TaV5CN5 (space group P3m1) | r2SCAN | volume per atom 9.0 Å³/atom